Ge2As2Te5 (P-3m1): theory against experiment

Lattice constant c. Experiment gives 17.01 Å (trigonal). Calculations give 16.87 Å with r²SCAN+rVV10, 16.92 Å with rVV10 and 16.68 Å with rev-vdW-DF2.

Density. In the lab it is 6.3 g/cm³ (trigonal, X-ray density). Calculations give 6.28 g/cm³ with r²SCAN+D4, 6.26 g/cm³ with optB86b-vdW, 6.44 g/cm³ with vdW-DF-cx, 5.924 g/cm³ with rVV10, 6.31 g/cm³ with r²SCAN+rVV10, 6.18 g/cm³ with vdW-DF3-opt2, 6.233 g/cm³ with rev-vdW-DF2 and 6.77 g/cm³ with HSE06+D3.

Lattice constant a. Measurements give 4.084 Å (trigonal). Calculations give 4.113 Å with r²SCAN+rVV10, 4.224 Å with rVV10 and 4.149 Å with rev-vdW-DF2.